Within optB88-vdW//rev-vdW-DF2, the splitting of Si3H8* into SiH3SiH2* and SiH3* on the Mo5Si3(110) surface with silicon as the outermost layer (remark: the same calculation in rev-vdW-DF2 missed its lab check; it probably has a faster way to split; only an estimate, as no saddle converged; a reactant or product has no intact minimum) is found to have an energy of the transition state relative to the gas-phase reactant of -0.64 eV.
A substitutional nickel impurity at the silicon site in 3C-SiC (F-43m) (lowest formation energy configuration for each q) was studied in HSE06 hybrid DFT (remark: not checked against measurements), where its transition level above valence band (+1/0) equals 0.51 eV, its pressure coefficient of the transition level's height above the valence band (+1/0) equals 7 meV/GPa and its pressure coefficient of the transition level's depth below the conduction band (+1/0) equals -10 meV/GPa.
A Zn atom (bonded to 4 O; to 5 O without the defect; 3.89 Å from the defect) at an O vacancy holding two H (charge +2; as one H on metal and a hydroxyl; the missing O was bonded to 2 In and 1 Zn; nearest metals In at 2.0 Å, In at 2.1 Å, Zn at 2.3 Å, In at 3.2 Å and Zn at 3.3 Å) in amorphous In-Ga-Zn oxide (In:Ga:Zn = 5:1:3) was studied in r2SCAN meta-GGA (remark: such values missed their lab check; a learned potential made the glass; the sign means little, as η is near 1), where its quadrupole coupling C_Q of ⁶⁷Zn equals 20.0 MHz and its field-gradient asymmetry η equals 0.91.
Within r2SCAN+rVV10, polar orthorhombic (Pca21) HfO2 with Al on 6.25% of the cation sites and compensating vacancies on 1.56% of the O sites ((111) film at 0% biaxial strain, one quasi-random Hf30Al2O63 cell) is found to have a mean Bader charge of Al of 2.59 e, a mean Bader charge of Hf of 2.73 e and a mean Bader charge of O of -1.38 e.
Within r2SCAN meta-GGA, a Ga atom (bonded to 4 O; 3.52 Å from the defect) at an O vacancy (charge 0; the missing O was bonded to 1 In and 2 Ga; nearest metals Ga at 1.6 Å, In at 1.7 Å, Ga at 2.5 Å, Zn at 3.0 Å and Ga at 3.5 Å) in reduced-density amorphous InGaZnO4 (ρ = 5.53 g cm⁻³) (remark: not checked against measurements; a learned potential made the glass; with the core hole its sign may differ) is found to have an initial-state Ga 1s binding-energy shift (relative to its element's mean in the defect-free film) of -0.33 eV and an initial-state Ga 1s binding-energy shift (relative to the same atom without the defect) of -0.03 eV.
Within r2SCAN-D4/SMD//B3LYP-D4, the aqueous cleavage of the Sb-O bond of Sb(OH)2-OSb(OH)2 (a cluster model of the native oxide of a III-V compound of Sb) by HF2⁻ (3 additional explicit H₂O, etchant at 1 mol L⁻¹, associative reaction path) (remark: this method missed its lab check; the change with temperature is unreliable) is found to have a log10 of the Eyring rate per bond in s⁻¹ (80 °C, 1 mol/L of etchant) of 7.7.
gaseous CF3CHO⁺ (doublet, cation of: trifluoroacetaldehyde) was studied in ωB97X-D3(BJ), where its C-F bond length equals 1.291 Å, its C-C distance equals 1.856 Å, its C-H bond length equals 1.109 Å and its C-O bond length equals 1.150 Å.
Within r2SCAN ΔSCF on r2SCAN+rVV10 geometries, an N atom (bonded to 2 C and Ta; one of 3 alike) of intact adsorbed Ta(NMe2)5 on bare Si(100), with buckled dimers (p(2×2)) (coverage 0.85 per nm²) (remark: not checked against measurements; partly dissociated, with a bond stretched by over 18%; at best metastable, as a reacted form is lower) is found to have an initial-state part of the N 1s shift (relative to N bonded to 2 C and Ta in gaseous Ta(NMe2)5, 1.45, 1.45 and 2.04 Å from its heavy neighbours) of 3.60 eV.
The reaction O-[C4H12NSi]* + HfCp2Cl2 → O-Hf(C5H5)2Cl* + [C4H12NSi]Cl (HfCp2Cl2 = dichlorobis(cyclopentadienyl)hafnium) at a full inhibitor layer of bis(dimethylamino)dimethylsilane (bound by SiMe2(NMe2)2 + H* → SiC4H12N* + C2H7N; 1.7 per nm²) on amorphous HfO2 with 6.7×10¹⁴ OH/cm² (1.19 nm² periodic slab model) was studied in HSE06-D3(BJ)//r2SCAN+rVV10 (remark: not checked against measurements; from a constrained structure, not a true saddle; one patch of a glass that a learned potential made), where its transition-state energy (relative to the separated reactants) equals 3.12 eV and its activation barrier (from the adsorbed state) equals 3.96 eV.
Within ωB97X-D3(BJ), gaseous HfF3 is found to have a dipole moment of 0.02 D.
Within r2SCAN meta-GGA, diffusion of the O self-interstitial along the (10-14) twin boundary in corundum Al2O3 (charge state of the defect: -2) (remark: not checked against measurements; no finite-size charge correction; the two grains differ in potential) is found to have a migration barrier (along [-12-10]) of 1.59 eV, a migration barrier (along [-2021]) of 1.26 eV and a migration barrier in the easiest direction minus the bulk's of 0.74 eV.
Within r2SCAN+rVV10, a surface Mo atom (bonded to 2 O and 10 Mo, and to N of the adsorbate; 1.0 Å below the adsorbate-free surface's top heavy atom) beside intact adsorbed ZrCp(NMe2)3 on Mo(110) surface with a 1/2 ML (2×1) oxygen overlayer in threefold sites (surface concentration Γ = 0.89 nm⁻²) (remark: at best metastable, as a reacted form is lower) is found to have a shortest bond length Mo-O of 2.07 Å, a longest bond length Mo-O of 2.10 Å, a shortest bond length Mo-Mo of 2.51 Å, a longest bond length Mo-Mo of 3.39 Å and a bond length Mo-N (to the adsorbate) of 2.41 Å.
The reaction MoO2Cl2 → MoO2Cl* + Cl* at a full inhibitor layer of acetic acid (bound by AcOH → C2H3O2* + ½ H2; 7.6 per nm²), less one molecule per cell, on pristine Ru(0001) (1.57 nm² periodic slab model) was studied in optB88-vdW//r2SCAN+rVV10 (remark: not checked against measurements; from a constrained structure, not a true saddle; the top may be a constrained point on the way into the layer), where its transition-state energy (relative to the separated reactants) equals -0.53 eV.
The etch step (*O)SiF3 + HF(g) → *OH + SiF4(g) (HF breaking the last Si-O back bond, with a neighbouring group of the surface as the proton's relay; once the site has reacted with 2 HF) on hydroxylated α-cristobalite SiO2(101) with 4.9 single silanols per nm² (in-plane supercell area: 1.63 nm2) was studied in transition-state theory on HSE06-D3(BJ)//r2SCAN+rVV10 (remark: r2SCAN+rVV10 missed its lab check on barriers), where its log10 of the rate of crossing the barrier in s⁻¹ (from the gas at 1 Torr, per free site, 250 °C) equals -10.8, its log10 of the rate of crossing the barrier in s⁻¹ (from the gas at 1 Torr, per free site, 600 °C) equals -6.3, its log10 of the rate constant of crossing the barrier in s⁻¹ (from the adsorbed state, 25 °C) equals -19.7, its log10 of the rate constant of crossing the barrier in s⁻¹ (from the adsorbed state, 250 °C) equals -6.9 and its log10 of the rate constant of crossing the barrier in s⁻¹ (from the adsorbed state, 600 °C) equals -0.1.
Within r2SCAN+rVV10, perovskite SrTiO3 with 1 Cd for Sr in 8 formula units (stress-free, space group C2) (remark: not checked against measurements) is found to have an effective coordination number of Cd of 7.8, a largest displacement of Cd from its ideal site of 0.07 Å, a mean bond length of Ti of 1.953 Å, a shortest bond of Ti of 1.889 Å, an effective coordination number of Ti of 5.9 and a largest displacement of Ti from its ideal site of 0.08 Å.
An In atom (bonded to 6 O; 3.34 Å from the defect) at interstitial H (charge +1; as a hydroxyl; nearest metals Zn at 2.5 Å, In at 2.6 Å, Ga at 2.6 Å, In at 3.3 Å and Ga at 3.4 Å) in amorphous In-Ga-Zn-O (In:Ga:Zn = 4:2:3) was studied in LAK on r2SCAN geometries (remark: such values missed their lab check, which had only other elements; a learned potential made the glass; includes a lasting rearrangement of the glass), where its quadrupole coupling C_Q of ¹¹⁵In equals -206 MHz.
Within rev-vdW-DF2//r2SCAN+rVV10, Hf(NMe2)4 adsorbed on β-Si3N4(0001) with 6.0 F and 6.0 NH per nm² (molecularly adsorbed at 0.67 per nm²) (remark: not checked against measurements) is found to have an adsorption energy (negative if bound) of -0.55 eV.
Within r2SCAN meta-GGA, an O atom (bonded to 1 Ga and 2 Zn; 2.82 Å from the defect) at an O vacancy holding two H (charge 0; as two H on metals; the missing O was bonded to 2 In, 1 Ga and 1 Zn; nearest metals In at 2.1 Å, In at 2.1 Å, Ga at 2.3 Å, Zn at 2.8 Å and Ga at 3.3 Å) in amorphous In-Ga-Zn-O (In:Ga:Zn = 3:1:2) (remark: such values missed their lab check; a learned potential made the glass; includes a lasting rearrangement of the glass) is found to have a quadrupole coupling C_Q of ¹⁷O of -3.10 MHz and a field-gradient asymmetry η of 0.47.
gaseous tBuOH (name: tert-butanol) was studied in binary-encounter-Bethe (BEB) theory on Hartree-Fock orbitals with an ωB97M-V threshold (remark: not checked against measurements), where its total electron-impact ionization cross section at 100 eV equals 12.0 Å², its total electron-impact ionization cross section at 200 eV equals 9.75 Å², its total electron-impact ionization cross section at 500 eV equals 5.81 Å² and its total electron-impact ionization cross section at 1000 eV equals 3.54 Å².
Within r2SCAN+rVV10, a single Ru adatom on Ta(110) with 0.25 ML Cu substituted into the top layer (remark: the added element's arrangement is assumed) is found to have an energy change on exchange with a surface atom of -1.099 eV.
Within r2SCAN meta-GGA, an In atom (bonded to 5 O; 2.70 Å from the defect) at an O vacancy (charge 0; the missing O was bonded to 4 In; nearest metals In at 1.7 Å, In at 2.3 Å, In at 2.6 Å, In at 2.7 Å and Ga at 3.4 Å) in amorphous In-Ga-Zn-O (In:Ga:Zn = 10:1:1) (remark: not checked against measurements; a learned potential made the glass; it may ionize in a larger cell; with the core hole its sign may differ) is found to have an initial-state In 1s binding-energy shift (relative to its element's mean in the defect-free film) of 0.27 eV and an initial-state In 1s binding-energy shift (relative to the same atom without the defect) of 0.22 eV.
the gas-phase reaction Zr(NMe2)3(acac) → Zr(NMe2)2(acac) + NMe2 (acac: acetylacetonato) was studied in r2SCAN-D4//PBE0-D3(BJ) (remark: not checked against measurements), where its bond dissociation enthalpy at 298 K equals 268.9 kJ/mol.
Within rev-vdW-DF2, atomic oxygen adsorbed as a layer on Ni(111) (periodic surface cell of 0.85 square nanometres) (remark: the surface itself rearranges) is found to have a work function (14.2 per nm²) of 6.91 eV and a mean Bader charge per adsorbate (14.2 per nm²) of -0.71 e.
Cu(acac)2 + H → Cu(acac) + H(acac) (all species adsorbed on Cu(111)) (Hacac: acetylacetone (enol), acac: acetylacetonate) was studied in rev-vdW-DF2 (remark: this method missed its lab check; the saddle is only one stage's, and another may be higher; DFT didn't follow the whole path), where its activation barrier from the separately adsorbed reactants equals 0.66 eV.
The reaction RuO4 → RuO3* + O* at a full inhibitor layer of N,N-dimethylaniline (bound by PhNMe2 → C8H10N* + ½ H2; 2.2 per nm²), less one molecule per cell, on bare TiN(100) (1.78 nm² cell, gas at 10 Pa) was studied in transition-state theory on optB88-vdW//r2SCAN+rVV10 (remark: not checked against measurements; from a constrained structure, not a true saddle; its electronic state is in doubt; other bonds change too; with estimated vibrations), where its log10 of the net rate per site in s⁻¹, ignoring competing reactions (150 °C) equals 4.3, its log10 of the net rate per site in s⁻¹, ignoring competing reactions (250 °C) equals 4.3 and its log10 of the net rate per site in s⁻¹, ignoring competing reactions (350 °C) equals 4.2.
Within r2SCAN+rVV10, polar orthorhombic (Pca21) ZrO2 with La on 12.5% of the cation sites and compensating vacancies on 3.12% of the O sites ((001) film at 0% biaxial strain, one quasi-random Zr28La4O62 cell) (remark: the polar phase is strongly distorted) is found to have a volume per cation site of 35.21 Å³, a mean polar displacement of the anions from their fluorite sites of 0.178 Å and a mean in-plane stress (positive if tensile) of 0.0 GPa.
Ir(cyclo[CCH2CH2CHCHCH2CH2CH])(EtCp) adsorbed on Ir(211) was studied in RPBE//rev-vdW-DF2 (remark: the same calculation in rev-vdW-DF2 missed its lab check), where its formation energy (against Ir(s), CH4(g) and H2(g)) equals 15.92 eV.
Within r2SCAN meta-GGA, a substitutional mercury atom in cubic diamond (C) (lowest formation energy configuration for each q) is found to have an isotropic principal value of the elastic dipole (positive if it expands the crystal) (charge +1, Fermi level at the valence band top) of 47.1 eV.
the gas-phase DEA reaction NiOBr + e⁻ → NiO⁻ + Br was studied in B2GP-PLYP-D3(BJ)//ωB97X-D3(BJ) (remark: not checked against measurements; a ground state's spin is unsure), where its thermochemical threshold energy at 0 K equals 1.24 eV.
polar orthorhombic (Pca21) Hf0.5Zr0.5O2 with Sr on 3.12% of the cation sites and compensating vacancies on 1.56% of the O sites ((001) film at -2% biaxial strain, one quasi-random Zr16Hf15SrO63 cell) was studied in DFT-LDA (remark: not checked against measurements), where its lattice constant a equals 5.103 Å, its lattice constant b equals 4.903 Å and its lattice constant c equals 5.112 Å.
Within ωB97X-D3(BJ), gaseous LuS⁻ (singlet, anion of: lutetium monosulfide) is found to have a Hirshfeld charge on the Lu atom of -0.20 e and a Hirshfeld charge on the S atom of -0.80 e.
Within PBE0-D3(BJ)//ωB97X-D3(BJ), gaseous Si(OEt)3 (name: triethoxosilicon) (remark: not checked against measurements) is found to have a vertical ionization energy of 7.43 eV, an adiabatic ionization energy of 5.88 eV, a vertical electron affinity of 0.40 eV, an adiabatic electron affinity of 1.34 eV and an anion vertical detachment energy of 2.22 eV.